{"compound": "TiPd2Au4", "space_group": "C2/m", "method": "DFT (r2SCAN)", "elastic tensor component C44 [GPa]": 71.1, "elastic tensor component C55 [GPa]": 44.5, "elastic tensor component C66 [GPa]": 80.6, "elastic tensor component C15 [GPa]": -5.4, "elastic tensor component C25 [GPa]": -0.2, "elastic tensor component C35 [GPa]": 7.1}
{"compound": "hexagonal Al1 C2 In1 Mn4", "space_group": "P-6m2", "method": "DFT (r2SCAN)", "elastic tensor component C11 [GPa]": 250, "elastic tensor component C12 [GPa]": 56.7, "elastic tensor component C13 [GPa]": 109, "elastic tensor component C33 [GPa]": 260, "elastic tensor component C44 [GPa]": 84.9}
{"compound": "orthorhombic Sb1 Sc2 Y1", "space_group": "Cmcm", "method": "r2SCAN+rVV10", "elastic tensor component C11 [GPa]": 110, "elastic tensor component C12 [GPa]": 41.8, "elastic tensor component C13 [GPa]": 56.4, "elastic tensor component C22 [GPa]": 149, "elastic tensor component C23 [GPa]": 42.2, "elastic tensor component C33 [GPa]": 102}
{"compound": "orthorhombic lead tetraborate", "space_group": "Pmn21", "method": "DFT (r2SCAN)", "elastic tensor component C44 [GPa]": 116, "elastic tensor component C55 [GPa]": 134, "elastic tensor component C66 [GPa]": 129}
{"compound": "Ca3Mn2W2O12", "space_group": "P1", "method": "r2SCAN+U", "elastic tensor component C24 [GPa]": -2.9, "elastic tensor component C25 [GPa]": 1.6, "elastic tensor component C26 [GPa]": -29.7, "elastic tensor component C34 [GPa]": -2.8, "elastic tensor component C35 [GPa]": -3.6, "elastic tensor component C36 [GPa]": 1.2}
{"compound": "Hf2Ni3CuGa2", "space_group": "P3m1", "method": "DFT (r2SCAN)", "elastic tensor component C11 [GPa]": 290, "elastic tensor component C12 [GPa]": 123, "elastic tensor component C13 [GPa]": 95.9, "elastic tensor component C33 [GPa]": 290, "elastic tensor component C44 [GPa]": 78.5, "elastic tensor component C14 [GPa]": 1.3}
{"compound": "RuIr2Ga3", "space_group": "Cmmm", "method": "DFT (r2SCAN)", "elastic tensor component C11 [GPa]": 377, "elastic tensor component C12 [GPa]": 185, "elastic tensor component C13 [GPa]": 167, "elastic tensor component C22 [GPa]": 376, "elastic tensor component C23 [GPa]": 166, "elastic tensor component C33 [GPa]": 395}
{"compound": "La8Ag2Sn", "space_group": "C2/m", "method": "DFT (r2SCAN)", "elastic tensor component C44 [GPa]": 16.6, "elastic tensor component C55 [GPa]": 10.5, "elastic tensor component C66 [GPa]": 22.5, "elastic tensor component C15 [GPa]": -3.6, "elastic tensor component C25 [GPa]": -2.2, "elastic tensor component C35 [GPa]": -0.9}